DFT results

| formula | space group | system | method | remark | result |
|---|---|---|---|---|---|
| the reactant complex of the gas-phase protolysis MoCp2Cl2 + HCOOH → Mo(HCOO)CpCl2 + CpH | - | singlet | ωB97M-V//ωB97X-D3(BJ) | not checked against measurements | H − H(separated reactants) at 298 K -55.0 kJ mol⁻¹ |
| Ga3AlP4 | P-43m | interstitial B, an ordered alloy | HSE06 | - | B–P nearest-neighbour bond length for charge +3 1.97 Å; B–P nearest-neighbour bond length for charge +1 1.88 Å; B–P nearest-neighbour bond length for charge -1 1.82 Å |